Simulation summary

Q: What does RPBE on r2SCAN geometries give for Os substituting for Si in CoSi2 (space group Fm-3m, #225) (remark: not checked against measurements)?
A: The Os impurity formation energy, referenced to bulk Os and bulk Si is 0.93 eV.

Task: estimate the DFT (r2SCAN) result for Co substituting for Mg in rocksalt MgO (spin magnetic moments of 2 and 3 μB in charge states +1 and 0, respectively, metastable in charge state +1) (remark: a lower electronic state was found).
Answer: mass-weighted displacement ΔQ between charge states +1 and 0 1.43 amu^½ Å and maximum atomic displacement between charge states +1 and 0 0.15 Å